Calculated properties

## rocksalt calcium telluride(110) slab, 4.5 Å thick film
PET-OMat-S (machine-learned potential) results
surface formation energy: 0.47 J/m²

## Pt2Ni (P-3m1), (0001) surface, 12.9 Å film
DFT-LDA results
remark: doubtful: it includes the strain energy of another functional's geometry
surface formation energy: 1.61 J/m²

## vacancy-ordered double perovskite rubidium hexabromostannate(111) slab, 12.3 Å thick film
PBE0@PBE results
electron affinity χ: 4.26 eV

## CuPt-ordered Ga0.5Al0.5As(11-20) slab (R3m, #160), 6.1 Å thick film
HSE06 hybrid DFT results
valence band maximum below the vacuum level: 5.61 eV

## tetragonal cesium superoxide, Ba_Cs center, on 1 of 8 sublattice sites
DFT-LDA results
remark: doubtful
density of states N(E) averaged over approximately EF ± 0.4 eV: 1.175 states/eV per atom

## GeSi4 (R-3m), Sb substituting for Si (site 3 of 4), 1 in 32
RPBE results
theoretical largest energy gap near the Fermi level: 0.343 eV
theoretical E_gap (HOMO-LUMO): 0.000 eV
measured: Si0.8Ge0.2 (alloy, amorphous): optical gap 1.62 eV (film, hydrogenated (a-Si1-xGex:H), glow discharge)

## Ga5AlP5As (Pm, #6), Pb_Ga center (site 2 of 5), x_Pb = 20%
DFT-LDA results
theoretical E_gap (HOMO-LUMO): 0.000 eV

## ordered TaSe1.25S0.75, isolated sheet
DFT (PBEsol) results
E_vac − EF: 5.60 eV

## Sc4In3N7 (C2/m)
HSE03 results
theoretical largest energy gap near the Fermi level: 2.335 eV
theoretical E_gap (HOMO-LUMO): 2.335 eV

## GaAl2PAs2 (Cm, #8), neutral V_Al center (next to 2 As and 2 P), 36-atom host supercell
r²SCAN+D4 results
remark: doubtful: the moment doesn't fit the electron count, so bands are partly filled on this k-mesh
total spin magnetic moment of the cell: 1.556 μB
maximum local spin moment: 0.247 μB

## ordered GaP0.25As0.75 (Amm2, #38)
GFN1-xTB (tight binding) results
cell volume per atom: 23.6 Å3/atom

## Sc4Al3GaO12 (R3)
DFT (PBE) results
remark: doubtful
directionally averaged hole effective mass (harmonic mean): 1.944 m0

## GeSi2(001) slab (C2/m, #12), 13.5-Å-thick slab passivated with hydrogen
HSE06@PBE results
valence band maximum below the vacuum level: 4.80 eV

## MgZnBr4 (P2/m), sheet, 2 layers
PBE+D3 results
theoretical direct band gap: 3.531 eV

## BaSrAl4Ga4 (C2/m, #12)
MACE-MPA-0 (machine-learned potential) results
cell volume per atom: 22.1 Å3/atom

## Co2PtNi2(11-20) slab (R3m, #160), 7.7 Å thick film
DFT (PBEsol) results
E_vac − EF: 4.79 eV

## Cu (Fm-3m), (111) surface, 16.5 Å film
PET-OMat-S (machine-learned potential) results
surface formation energy: 1.42 J/m²
measured: Cu (Fm-3m): mean surface energy 1.65 J/m²

## WGeSi (Ibam), (100) surface, 12.0 Å film
r2SCAN meta-GGA results
density of states N(E) averaged over approximately EF ± 0.2 eV: 0.563 states/eV per atom

## LuInScAlO6 (R3, #146)
DFT (PBEsol) results
cell volume per atom: 11.5 Å3/atom

## titanium sesquioxide (Ti2O3) (R-3c, #167), (0001) facet, 9.2 Å thick film
PET-OMat-S (machine-learned potential) results
surface formation energy: 1.23 J/m²

## Nb2W2MoS10 (Cm, #8), isolated sheet, 1L
r²SCAN+D3(BJ) results
ΔEf: -1.03 eV atom⁻¹

## GeSi2N4 (Imma, #74), C_N center (next to 1 Ge and 3 Si), x_C = 12.5%
PBE+D3 results
theoretical largest energy gap near the Fermi level: 0.858 eV
theoretical E_gap (HOMO-LUMO): 0.000 eV

## NbVO5 (Cm), (010) surface, 3.7 Å film
DFT (PBEsol) results
valence band maximum below the vacuum level: 6.84 eV

## TiZr5N6 (P-6m2, #187), Nb_Zr center (site 2 of 3), x_Nb = 20%
r2SCAN meta-GGA results
lattice constant a: 3.109 Å
unit-cell edge length c: 16.35 Å
average distance from the dopant site to its 6 nearest neighbors: 2.228 Å
atomic volume change ΔΩ/Ω0: -2.272 %

## HfGe2Si3N8 (Pm)
PET-MAD-S 1.6 (machine-learned potential) results
cell volume per atom: 11.9 Å3/atom

## Sn2GeSe6 (P-31m, #162)
PBE+D3(BJ) results
cell volume per atom: 24.6 Å3/atom

## ilmenite TiFeO3 (R-3), neutral Fe interstitial, 40-atom cell, from the pure elements
DFT (PBEsol) results
formation energy: 2.51 eV

## CdZnTe2 (R3m), (11-20) surface, 9.0 Å film
DFT (PBEsol) results
theoretical band-gap energy: 1.53 eV

## beta-brass (CuZn) (Pm-3m, #221), (110) facet, 10.3 Å thick film
optB88-vdW results
surface formation energy: 1.65 J/m²

## zero-dimensional perovskite Cs4PbBr6 (R-3c)
DFT (PBE) results
static k value: 9.0

## MnSe (R-3m), P substituting for Se, 1 in 14
DFT (PBEsol) results
remark: doubtful
total spin magnetic moment of the cell: 0.001 μB
maximum local spin moment: 3.914 μB

## GaAlAsSb(11-20) slab (R3m, #160), 8.4 Å thick film
DFT (PBEsol) results
valence band maximum below the vacuum level: 4.91 eV